Within PBE, Sm4Fe3Sn8 (space group Pmm2, no. 25) is found to have a cell volume per atom of 24 Å³/atom.
Within PBE+D3(BJ), Ga2TeSe (space group R3m, no. 160) (ε_biax = +2% in the (0001) plane, all other strains zero) is found to have a strain energy per atom of 6.002 meV per atom and an average in-plane stress (tensile positive) of 1.810 GPa.
Within r2SCAN+rVV10, an atomically thin sheet of Sb4Se3S3 (remark: doubtful) is found to have an ionisation energy of 5.2 eV.
Within r²SCAN, Cu4In3AlO8 (space group P2/m, no. 10) (at a pressure of 4 GPa) is found to have a cell volume per atom of 12 Å³/atom.
Within r²SCAN, BaNiCr3O8 (space group R-3m, no. 166) is found to have a net magnetization of 0.6 μB per atom.
Within LDA, Ga4TeSe2S (space group Cm, no. 8) (+2.4% isotropic strain within the (001) plane) is found to have a strain energy per atom of 6.829 meV per atom and an average in-plane stress (tensile positive) of 2.109 GPa.
Within PBE, a sheet of SnZnTe2 is found to have a lowest zone-center optical phonon frequency (negative if imaginary) of 27.37 cm-1.
Within PET-OMat-S+D3(BJ) (machine-learned potential), HfSn2S6 (space group C2/m, no. 12) is found to have a cell volume per atom of 22 Å³/atom.
In2Al2PBi3 (space group Pmm2, no. 25) was studied in PBEsol, where its ΔH_f equals 0.0 eV/atom.
Within LDA, MnSiF6 (space group P4/mmm) is found to have a N(E) within ~0.2 eV of E_F of 0.096 states/eV per atom, a spin polarisation of the electronic states near the Fermi level of 34.39 % and a maximum site-projected spin moment of 4.501 Bohr magnetons.
B11 TiAg (+0.8% isotropic strain within the (110) plane) was studied in r²SCAN, where its lattice parameter a equals 2.896 Å, its lattice parameter c equals 8.214 Å, its ρ equals 7.507 g/cm^3, its average nearest-neighbor distance ⟨d_NN⟩ equals 2.838 Å, its min. Ag–1NN distance equals 2.896 Å and its distance from Ag to its farthest first-shell neighbor equals 2.954 Å. As measured, unstrained TiAg (tP4, P4/nmm) has a = 4.11 Å.
ScBP2 (space group P-3m1, no. 164) (+1.5% [0001] uniaxial strain) was studied in r²SCAN, where its N(E) within ~0.2 eV of E_F equals 0.444 states/eV per atom.